Simulation summary

With HISS, we obtain for one added water molecule (whole or as two hydroxyls) in amorphous In-Ga oxide (In:Ga = 1:2) (at a site beside a void where it rests at charge 0 as two hydroxyls, with O bonded to In at 2.12 Å, In at 2.17 Å, and O bonded to Ga at 1.93 Å, In at 2.19 Å, Fermi level at the conduction band minimum, against water vapour) (remark: a learned potential made the glass; not checked against measurements, and a related check on crystals missed; without dispersion; one site in one model) an E_form, charge state 0 of -0.97 eV.